Calculated properties

compound; space group; method; ΔEf [eV per atom]
RbNa₂H₂F; I4/mmm; SevenNet-l3i5 (machine-learned potential); -0.94
SrAl₂Te₂Se₂; Pnc2; r2SCAN; -1.23
Au2In2SnSb; R3m; PET-OMAD-S (machine-learned potential); -0.15
Hf₄CN; Cmmm; PET-OMAD-S (machine-learned potential); -1.04